We ran r2SCAN+rVV10 on SrTiO3(001) (tetragonal, TiO2-terminated), bare before adsorption of 2.5 HCl per nm² (cell area 1.21 nm²) (remark: from a provisional projection) and found that its mean Cl-Ti ICOHP for added Cl bonded to 1 Ti is -4.50 eV and its avg. Cl-Ti bond order from ICOBI, added Cl on 1 Ti is 0.90.